{"compound": "HfN", "space_group": "No. 166", "method": "r²SCAN", "αV/3 at 300 K (r2SCAN, full QHA) [×10⁻⁶ K⁻¹]": 6.6, "degree of cancellation of the positive thermal expansivity contribution by negative-γ phonon modes at T = 300 K (r2SCAN meta-GGA) [%]": 0.00, "expt.": "HfN (Fm-3m): linear thermal expansion coefficient 6.9 10⁻⁶/K (293 to 1373 K, porosity 3.1%)"}
{"compound": "MoC", "space_group": "No. 109", "method": "r²SCAN", "αV/3 at 300 K (r2SCAN, full QHA) [×10⁻⁶ K⁻¹]": 4.0, "degree of cancellation of the positive thermal expansivity contribution by negative-γ phonon modes at T = 300 K (r2SCAN meta-GGA) [%]": 0.00, "expt.": "MoC (hexagonal): linear thermal expansion coefficient 5.76 10⁻⁶/K"}